Simulation summary

Crystal; Space group; Theory; Cell volume per atom [Å^3/atom]
Pb₅Hg₇Rh₄Ni₂; Cm; r2SCAN+rVV10; 20.5